Computed values

Calculations on the reaction Si-Si + HCl → Si-Cl + H-Si of one molecule with one Si-Si bond in Si-rich a-SiN:H with 13 at.% H (Si52N56H16 model) (lowest obtained in a survey of bonds of the same type) with PBE0-D3(BJ) on r2SCAN+rVV10 geometries (remark: the same calculation in r2SCAN+rVV10 missed its lab check on reaction energies; the glass is a bond-switching model) yield a reaction energy relative to the gas-phase molecule and the pristine glass (negative = exothermic) of -1.13 eV.

With HSE06 on r2SCAN geometries, we obtain for a Zn atom (bonded to 4 O; to 5 O without the defect; 2.87 Å from the defect) at interstitial H (charge +1; as a hydroxyl; nearest metals Ga at 2.4 Å, Zn at 2.6 Å, Ga at 2.7 Å, Zn at 2.9 Å and Ga at 3.1 Å) in amorphous oxide of Ga and Zn in the atomic ratio 1:1 (remark: such values missed their lab check; a learned potential made the glass; the sign means little, as η is near 1) a ⁶⁷Zn quadrupole coupling constant (C_Q) of -23.5 MHz.

Calculations on an undercoordinated Ge site (one dangling bond, three bonds to Ge) occupied by N instead of Ge near the interface between a film of SiO2 and its Ge(001) substrate (at a depth of 1.0 Å in the Ge from interface 2) with DFT (r2SCAN) (remark: one site in one model; not checked against measurements) yield a passivation reaction energy (negative if exothermic) exchanging atoms with N2 molecules and Ge (Fermi level at mid-gap of Ge) of 1.00 eV.

Calculations on a gas-phase intermediate on the protolysis route from PtF6 + CH3OH to Pt(CH3O)F5 + HF (triplet, whose only reacting bonds are the old Pt-F and the new H-F) with r2SCAN-D4//ωB97X-D3(BJ) (remark: not checked against measurements; strong spin-orbit coupling is left out) yield a H_rel (298 K, separated reactants as zero) of -13.8 kJ mol⁻¹.